Computed values

monoclinic AsBiCs₄O₅ (space group Cm, monoclinic) (fixed Cs₄BiSbO₅ cell) was studied in HSE, where its calculated band gap equals 3.58 eV.
NiAs-type BaO (space group P6₃/mmc, hexagonal) ((112̄0)-plane biaxial strain: -1.6%) was studied in evGW0@r2SCAN, where its calculated band gap equals 3.92 eV. Experiment gives unstrained BaO (rocksalt, Fm-3m) a band gap of 4.0 eV.